DFT results

At the TASK on r²SCAN geometries level, Cd-doped InAs (F-43m, 2.8×10²⁰ cm⁻³, 1.56% of In sites substituted) (periodically arranged neutral impurities, cell dimensions from r2SCAN+rVV10 for the undoped crystal, no spin-orbit interaction) (remark: not checked against measurements) shows a valence-band shift ΔEv relative to the undoped crystal, aligned at the host cores of 0.048 eV, a spectral weight retained by the valence band edge of 96 %, a proportion of the VBM wavefunction residing on Cd of 1.5 %, a ΔEC on doping (host-core aligned) of 0.037 eV, a CBM spectral weight of 99 % and an atom-projected weight of Cd at the conduction band edge EC of 0.6 %.

According to TASK on r²SCAN geometries, C-doped GaAs (F-43m, 3.4×10²⁰ cm⁻³, 1.56% of As sites substituted) (periodic neutral impurities, r2SCAN lattice of the undoped host, spin-orbit coupling neglected) (remark: not checked against measurements) has a valence-band shift ΔEv relative to the undoped crystal, aligned at the host cores of 0.017 eV, a spectral weight retained by the valence band edge of 99 %, a proportion of the VBM wavefunction residing on C of 0.9 %, a ΔEC on doping (host-core aligned) of -0.092 eV, a CBM spectral weight of 87 % and an atom-projected weight of C at the conduction band edge EC of 2.4 %.

At the r²SCAN level, N-doped Si3Ge (P-4m2, 6.25% of Ge sites substituted, 7.5×10²⁰ cm⁻³) (ordered alloy, periodic array of neutral dopants, at the undoped r2SCAN lattice, site symmetry m, no spin-orbit coupling) (remark: not checked against measurements; another form is close in energy, and other methods may prefer it) shows a valence-band shift ΔEv relative to the undoped crystal, aligned at the host cores of -0.062 eV, a spectral weight retained by the valence band edge of 85 %, a proportion of the VBM wavefunction residing on N of 2.2 %, a valence band edge spin splitting (minority minus majority) of -0.020 eV, a ΔEC on doping (host-core aligned) of -0.006 eV and a CBM spectral weight of 69 %.

At the r²SCAN level, C-doped Si3Ge (P-4m2, 0.694% of Si sites substituted, 2.5×10²⁰ cm⁻³) (ordered alloy, periodic array of neutral dopants, site beside 4 Si, at the undoped r2SCAN lattice, site symmetry -42m, no spin-orbit coupling) (remark: not checked against measurements; another form is close in energy, and other methods may prefer it) shows a valence-band shift ΔEv relative to the undoped crystal, aligned at the host cores of -0.001 eV, a spectral weight retained by the valence band edge of 98 %, a proportion of the VBM wavefunction residing on C of 0.4 %, a ΔEC on doping (host-core aligned) of -0.009 eV, a CBM spectral weight of 99 % and an atom-projected weight of C at the conduction band edge EC of 0.0 %.

At the TASK on r²SCAN geometries level, C-doped GaAs (F-43m, 8.1×10²⁰ cm⁻³, 3.7% of Ga sites substituted) (periodic neutral impurities, r2SCAN lattice of the undoped host, spin-orbit coupling neglected) (remark: not checked against measurements) shows a valence-band shift ΔEv relative to the undoped crystal, aligned at the host cores of -0.019 eV, a spectral weight retained by the valence band edge of 97 % and a proportion of the VBM wavefunction residing on C of 0.4 %.

According to HSE06 on r²SCAN geometries, crystalline InGaZnO4 (R3m) at a substitutional Sc doping level of 3.1×10²¹/cm³ (In-site fraction 25%) (crystalline, Ga and Zn in distinct layers, ordered neutral dopants, lattice constants fixed at pristine r2SCAN values, SOC neglected) (remark: not checked against measurements) has a valence-band shift ΔEv relative to the undoped crystal, aligned at the host cores of 0.005 eV, a spectral weight retained by the valence band edge of 99 %, a proportion of the VBM wavefunction residing on Sc of 0.1 %, a ΔEC on doping (host-core aligned) of 0.285 eV, a CBM spectral weight of 95 % and an atom-projected weight of Sc at the conduction band edge EC of 1.8 %.

According to r²SCAN, P-doped Ge (Fd-3m, 3.4×10²⁰ cm⁻³, 0.781 at.% substitutional P) (periodic charge-neutral doping, pristine r2SCAN lattice constants, SOC not included, using the L-valley conduction band edge) (remark: not checked against measurements) has a valence-band shift ΔEv relative to the undoped crystal, aligned at the host cores of -0.033 eV, a spectral weight retained by the valence band edge of 99 %, a proportion of the VBM wavefunction residing on P of 0.5 %, a ΔEC on doping (host-core aligned) of -0.058 eV, a CBM spectral weight of 95 % and an atom-projected weight of P at the conduction band edge EC of 1.4 %.

At the LAK on r²SCAN geometries level, crystalline InGaZnO4 (R3m) at a substitutional Lu doping level of 3.1×10²¹/cm³ (Ga-site fraction 25%) (crystalline, Ga and Zn in distinct layers, ordered neutral dopants, lattice constants fixed at pristine r2SCAN values, SOC neglected) (remark: not checked against measurements) shows a valence-band shift ΔEv relative to the undoped crystal, aligned at the host cores of 0.009 eV, a spectral weight retained by the valence band edge of 96 %, a proportion of the VBM wavefunction residing on Lu of 0.7 %, a ΔEC on doping (host-core aligned) of 0.180 eV, a CBM spectral weight of 94 % and an atom-projected weight of Lu at the conduction band edge EC of 2.9 %.

At the TASK on r²SCAN geometries level, heavily arsenic-doped silicon (Fd-3m, 3.12% of sites substituted, 1.5×10²¹ cm⁻³) (periodic neutral impurities, r2SCAN lattice of the undoped host, spin-orbit coupling neglected) (remark: not checked against measurements) shows a valence-band shift ΔEv relative to the undoped crystal, aligned at the host cores of -0.109 eV, a spectral weight retained by the valence band edge of 98 %, a proportion of the VBM wavefunction residing on As of 3.2 %, a ΔEC on doping (host-core aligned) of -0.140 eV, a CBM spectral weight of 91 % and an atom-projected weight of As at the conduction band edge EC of 7.5 %.

According to LAK on r²SCAN geometries, β-Ga2O3 (C2/m) with Hf on 8.33% of the Ga sites (3.2×10²¹ cm⁻³) (periodic array of neutral dopants, site beside 6 O, at the undoped r2SCAN lattice, no spin-orbit coupling) (remark: not checked against measurements) has a valence-band shift ΔEv relative to the undoped crystal, aligned at the host cores of -0.150 eV, a spectral weight retained by the valence band edge of 92 %, a proportion of the VBM wavefunction residing on Hf of 0.2 %, a ΔEC on doping (host-core aligned) of 0.095 eV, a CBM spectral weight of 95 % and an atom-projected weight of Hf at the conduction band edge EC of 2.2 %.

At the HSE06 on r²SCAN geometries level, Sb-doped SiGe (F-43m, 8.7×10²⁰ cm⁻³, 3.7% of Ge sites substituted) (ordered alloy, neutral dopants in a periodic supercell, undoped r2SCAN lattice parameters, without SOC) (remark: not checked against measurements) shows a valence-band shift ΔEv relative to the undoped crystal, aligned at the host cores of -0.049 eV, a spectral weight retained by the valence band edge of 100 %, a proportion of the VBM wavefunction residing on Sb of 2.9 %, a ΔEC on doping (host-core aligned) of -0.088 eV, a CBM spectral weight of 99 % and an atom-projected weight of Sb at the conduction band edge EC of 4.8 %.

At the TASK on r²SCAN geometries level, As-doped Si (Fd-3m, 7.7×10²⁰ cm⁻³, 1.56 at.% substitutional As) (periodic neutral impurities, r2SCAN lattice of the undoped host, spin-orbit coupling neglected) (remark: not checked against measurements) shows a valence-band shift ΔEv relative to the undoped crystal, aligned at the host cores of -0.057 eV, a spectral weight retained by the valence band edge of 99 %, a proportion of the VBM wavefunction residing on As of 1.6 %, a ΔEC on doping (host-core aligned) of -0.082 eV, a CBM spectral weight of 91 % and an atom-projected weight of As at the conduction band edge EC of 4.5 %.

According to r²SCAN, SiGe (F-43m) with N on 1.56% of the Si sites (3.7×10²⁰ cm⁻³) (ordered alloy, periodic array of neutral dopants, at the undoped r2SCAN lattice, no spin-orbit coupling) (remark: not checked against measurements) has a valence-band shift ΔEv relative to the undoped crystal, aligned at the host cores of -0.025 eV, a spectral weight retained by the valence band edge of 96 %, a proportion of the VBM wavefunction residing on N of 0.9 %, a ΔEC on doping (host-core aligned) of 0.028 eV, a CBM spectral weight of 84 % and an atom-projected weight of N at the conduction band edge EC of 1.4 %.

At the TASK on r²SCAN geometries level, Pb-doped SnO2 (P42/mnm, 4.17% of Sn sites substituted, 1.1×10²¹ cm⁻³) (periodic neutral impurities, r2SCAN lattice of the undoped host, spin-orbit coupling neglected) (remark: not checked against measurements) shows a valence-band shift ΔEv relative to the undoped crystal, aligned at the host cores of -0.012 eV, a spectral weight retained by the valence band edge of 99 %, a proportion of the VBM wavefunction residing on Pb of 0.0 %, a ΔEC on doping (host-core aligned) of -0.198 eV, a CBM spectral weight of 93 % and an atom-projected weight of Pb at the conduction band edge EC of 11 %.

At the LAK on r²SCAN geometries level, heavily indium-doped ZnO (P63mc, 6.25% of the zinc replaced, 2.6×10²¹ dopant atoms/cm³) (periodic neutral impurities, r2SCAN lattice of the undoped host, spin-orbit coupling neglected) (remark: not checked against measurements) shows a valence-band shift ΔEv relative to the undoped crystal, aligned at the host cores of -0.017 eV, a spectral weight retained by the valence band edge of 85 %, a proportion of the VBM wavefunction residing on In of 0.1 %, a ΔEC on doping (host-core aligned) of -0.304 eV, a CBM spectral weight of 96 % and an atom-projected weight of In at the conduction band edge EC of 12 %.

At the LAK on r²SCAN geometries level, 3C-SiC (space group F-43m) with 1.56% of the C atoms replaced by Al (7.6×10²⁰ cm⁻³) (periodic neutral impurities, r2SCAN lattice of the undoped host, spin-orbit coupling neglected) (remark: not checked against measurements) shows a valence-band shift ΔEv relative to the undoped crystal, aligned at the host cores of -0.112 eV, a spectral weight retained by the valence band edge of 85 %, a proportion of the VBM wavefunction residing on Al of 0.5 %, a valence band edge spin splitting (minority minus majority) of 0.011 eV, a ΔEC on doping (host-core aligned) of -0.007 eV and a CBM spectral weight of 98 %.

At the TASK on r²SCAN geometries level, B-doped Ge (Fd-3m, 8.1×10²⁰ cm⁻³, 1.85 at.% substitutional B) (periodic charge-neutral doping, pristine r2SCAN lattice constants, SOC not included, using the L-valley conduction band edge) (remark: not checked against measurements) shows a valence-band shift ΔEv relative to the undoped crystal, aligned at the host cores of 0.065 eV, a spectral weight retained by the valence band edge of 99 %, a proportion of the VBM wavefunction residing on B of 1.3 %, a ΔEC on doping (host-core aligned) of 0.020 eV, a CBM spectral weight of 98 % and an atom-projected weight of B at the conduction band edge EC of 1.8 %.

At the HSE06 on r²SCAN geometries level, β-Ga2O3 (C2/m) with In on 8.33% of the Ga sites (3.2×10²¹ cm⁻³) (periodic array of neutral dopants, site beside 6 O, at the undoped r2SCAN lattice, no spin-orbit coupling) (remark: not checked against measurements) shows a valence-band shift ΔEv relative to the undoped crystal, aligned at the host cores of -0.032 eV, a spectral weight retained by the valence band edge of 94 %, a proportion of the VBM wavefunction residing on In of 0.8 %, a ΔEC on doping (host-core aligned) of 0.011 eV, a CBM spectral weight of 99 % and an atom-projected weight of In at the conduction band edge EC of 6.4 %.

According to TASK on r²SCAN geometries, InAs (F-43m) with Te on 3.12% of the As sites (5.6×10²⁰ cm⁻³) (periodic array of neutral dopants, at the undoped r2SCAN+rVV10 lattice, no spin-orbit coupling) (remark: not checked against measurements) has a valence-band shift ΔEv relative to the undoped crystal, aligned at the host cores of -0.055 eV, a spectral weight retained by the valence band edge of 99 %, a proportion of the VBM wavefunction residing on Te of 2.4 %, a ΔEC on doping (host-core aligned) of -0.030 eV, a CBM spectral weight of 99 % and an atom-projected weight of Te at the conduction band edge EC of 0.9 %.

According to LAK on r²SCAN geometries, Ga-substituted 4H-SiC (P63mc, 2.08% of Si atoms replaced, dopant density 1.0×10²¹ cm⁻³) (ordered array of neutral impurities on hexagonal (h) sites, 4 nearest-neighbor C, pure host's r2SCAN lattice, local symmetry 3m, spin-orbit coupling neglected) (remark: not checked against measurements; another form is close in energy, and other methods may prefer it) has a valence-band shift ΔEv relative to the undoped crystal, aligned at the host cores of 0.098 eV, a spectral weight retained by the valence band edge of 90 %, a proportion of the VBM wavefunction residing on Ga of 3.1 %, a ΔEC on doping (host-core aligned) of 0.077 eV, a CBM spectral weight of 99 % and an atom-projected weight of Ga at the conduction band edge EC of 0.7 %.

According to r²SCAN, InP (F-43m) with C on 3.7% of the In sites (7.3×10²⁰ cm⁻³) (periodic array of neutral dopants, at the undoped r2SCAN+rVV10 lattice, site symmetry 3m, no spin-orbit coupling) (remark: not checked against measurements; another form is close in energy, and other methods may prefer it) has a valence-band shift ΔEv relative to the undoped crystal, aligned at the host cores of 0.021 eV, a spectral weight retained by the valence band edge of 77 %, a proportion of the VBM wavefunction residing on C of 2.0 % and a valence band edge spin splitting (minority minus majority) of -0.098 eV.

According to r²SCAN, the R3m phase of InGaZnO4 with zirconium impurities occupying 6.25% of the gallium lattice sites (7.7×10²⁰ per cm³) (crystalline, Ga and Zn in distinct layers, ordered neutral dopants, lattice constants fixed at pristine r2SCAN values, SOC neglected) (remark: not checked against measurements) has a valence-band shift ΔEv relative to the undoped crystal, aligned at the host cores of -0.025 eV, a spectral weight retained by the valence band edge of 96 %, a proportion of the VBM wavefunction residing on Zr of 0.1 %, a ΔEC on doping (host-core aligned) of 0.035 eV, a CBM spectral weight of 97 % and an atom-projected weight of Zr at the conduction band edge EC of 0.5 %.

At the HSE06 on r²SCAN geometries level, Te-doped InP (F-43m, 6.1×10²⁰ cm⁻³, 3.12% of P sites substituted) (periodically arranged neutral impurities, cell dimensions from r2SCAN+rVV10 for the undoped crystal, no spin-orbit interaction) (remark: not checked against measurements) shows a valence-band shift ΔEv relative to the undoped crystal, aligned at the host cores of -0.045 eV, a spectral weight retained by the valence band edge of 99 %, a proportion of the VBM wavefunction residing on Te of 2.9 %, a ΔEC on doping (host-core aligned) of -0.058 eV, a CBM spectral weight of 98 % and an atom-projected weight of Te at the conduction band edge EC of 0.7 %.

At the LAK on r²SCAN geometries level, ZnO (P63mc) with La on 2.78% of the Zn sites (1.2×10²¹ cm⁻³) (periodic array of neutral dopants, at the undoped r2SCAN lattice, no spin-orbit coupling) (remark: not checked against measurements) shows a valence-band shift ΔEv relative to the undoped crystal, aligned at the host cores of -0.006 eV, a spectral weight retained by the valence band edge of 89 %, a proportion of the VBM wavefunction residing on La of 0.1 %, a ΔEC on doping (host-core aligned) of 0.065 eV, a CBM spectral weight of 94 % and an atom-projected weight of La at the conduction band edge EC of 1.1 %.

At the r²SCAN level, heavily doped β-Ga2O3 (C2/m) in which W occupies 2.5% of the Ga positions (N_W = 9.5×10²⁰ cm⁻³) (charge-neutral periodic doping, site bonded to 6 oxygen atoms, cell fixed to the undoped r2SCAN lattice, no spin-orbit interaction) (remark: not checked against measurements; dopant states pin the Fermi level, so the carrier count is an estimate) shows a valence-band shift ΔEv relative to the undoped crystal, aligned at the host cores of -0.027 eV, a spectral weight retained by the valence band edge of 99 %, a proportion of the VBM wavefunction residing on W of 0.1 %, a valence band edge spin splitting (minority minus majority) of 0.011 eV, a ΔEC on doping (host-core aligned) of 0.082 eV and a CBM spectral weight of 67 %.

According to TASK on r²SCAN+rVV10 geometries, substitutionally doped 2H-MoS2 (P63/mmc, Br on S, site fraction 6.25%, N_Br = 2.3×10²¹ cm⁻³) (layered bulk, neutral dopants in a periodic supercell, undoped r2SCAN+rVV10 lattice parameters, without SOC) (remark: not checked against measurements; its carriers are neither clearly free nor bound) has a valence-band shift ΔEv relative to the undoped crystal, aligned at the host cores of -0.036 eV, a spectral weight retained by the valence band edge of 97 %, a proportion of the VBM wavefunction residing on Br of 0.4 % and a valence band edge spin splitting (minority minus majority) of 0.048 eV.

At the HSE06 on r²SCAN geometries level, InGaZnO4 (R3m) with Ti on 11.1% of the In sites (1.4×10²¹ cm⁻³) (crystal with Ga and Zn in separate layers, periodic array of neutral dopants, at the undoped r2SCAN lattice, no spin-orbit coupling) (remark: not checked against measurements) shows a valence-band shift ΔEv relative to the undoped crystal, aligned at the host cores of 0.008 eV, a spectral weight retained by the valence band edge of 97 %, a proportion of the VBM wavefunction residing on Ti of 0.1 % and a valence band edge spin splitting (minority minus majority) of 0.000 eV.

According to LAK on r²SCAN geometries, As-substituted 4H-SiC (P63mc, 6.25% of Si atoms replaced, dopant density 3.0×10²¹ cm⁻³) (neutral dopant in a periodic supercell, quasi-cubic site with 4 C neighbors, undoped r2SCAN lattice parameters, 3m site symmetry, without SOC) (remark: not checked against measurements; another form is close in energy, and other methods may prefer it) has a valence-band shift ΔEv relative to the undoped crystal, aligned at the host cores of -0.086 eV, a spectral weight retained by the valence band edge of 97 %, a proportion of the VBM wavefunction residing on As of 0.8 %, a ΔEC on doping (host-core aligned) of -0.187 eV, a CBM spectral weight of 98 % and an atom-projected weight of As at the conduction band edge EC of 9.5 %.

According to LAK on r²SCAN geometries, Sn-doped Si3Ge (P-4m2, 0.694% of Si sites substituted, 2.5×10²⁰ cm⁻³) (ordered alloy, periodic array of neutral dopants, site beside 2 Si and 2 Ge, at the undoped r2SCAN lattice, site symmetry mm2, no spin-orbit coupling) (remark: not checked against measurements; another form is close in energy, and other methods may prefer it) has a valence-band shift ΔEv relative to the undoped crystal, aligned at the host cores of 0.015 eV, a spectral weight retained by the valence band edge of 98 %, a proportion of the VBM wavefunction residing on Sn of 1.7 %, a ΔEC on doping (host-core aligned) of 0.000 eV, a CBM spectral weight of 100 % and an atom-projected weight of Sn at the conduction band edge EC of 0.6 %.

At the r²SCAN level, heavily scandium-doped ZnO (P63mc, 6.25% of the zinc replaced, 2.6×10²¹ dopant atoms/cm³) (periodic neutral impurities, r2SCAN lattice of the undoped host, spin-orbit coupling neglected) (remark: not checked against measurements) shows a valence-band shift ΔEv relative to the undoped crystal, aligned at the host cores of -0.016 eV, a spectral weight retained by the valence band edge of 76 %, a proportion of the VBM wavefunction residing on Sc of 0.1 %, a ΔEC on doping (host-core aligned) of 0.021 eV, a CBM spectral weight of 97 % and an atom-projected weight of Sc at the conduction band edge EC of 2.3 %.

At the LAK on r²SCAN geometries level, N-doped Si (Fd-3m, 9.2×10²⁰ cm⁻³, 1.85 at.% substitutional N) (neutral impurities periodically arranged on sites of 3m symmetry, undoped crystal's r2SCAN cell dimensions, no spin-orbit interaction) (remark: not checked against measurements; another form is close in energy, and other methods may prefer it) shows a valence-band shift ΔEv relative to the undoped crystal, aligned at the host cores of -0.022 eV, a spectral weight retained by the valence band edge of 89 %, a proportion of the VBM wavefunction residing on N of 2.0 %, a valence band edge spin splitting (minority minus majority) of -0.001 eV, a ΔEC on doping (host-core aligned) of -0.008 eV and a CBM spectral weight of 64 %.

According to HSE06 on r²SCAN geometries, As-doped Si3Ge (P-4m2, 6.25% of Ge sites substituted, 7.5×10²⁰ cm⁻³) (ordered alloy, neutral dopants in a periodic supercell, undoped r2SCAN lattice parameters, without SOC) (remark: not checked against measurements) has a valence-band shift ΔEv relative to the undoped crystal, aligned at the host cores of -0.057 eV, a spectral weight retained by the valence band edge of 99 %, a proportion of the VBM wavefunction residing on As of 1.4 %, a ΔEC on doping (host-core aligned) of -0.148 eV, a CBM spectral weight of 93 % and an atom-projected weight of As at the conduction band edge EC of 5.6 %.